Simulation summary

monoclinic ZrO₂, In substitutional on Zr, in the q = -1 charge state by HSE06 hybrid DFT → In–O stretching force constant for the 4th nearest O atom 2.9 eV/Å², In–O stretching force constant for the 6th nearest O atom 0.8 eV/Å²
cubic Y₂O₃, Ca-F pair (Ca_Y–F_O), energetically preferred configuration in each charge state by HSE06 hybrid DFT (remark: not checked against measurements) → relaxation volume of the defect with charge 0 2.7 Å3, (dE_f/dε_∥)_min over orientations, (001) biaxial strain, tension positive, q = 0 -35 meV/%, largest (most positive or least negative) strain derivative of the formation energy among defect orientations, (001) biaxial tension, q = 0 -19 meV/%, dE_f/dε for uniaxial stress ∥ [110] (ε > 0 in tension, q = 0, min. over orientations) -15 meV/%, highest slope of formation energy vs. tensile strain among defect orientations, uniaxial stress along [110], charge 0 -4 meV/%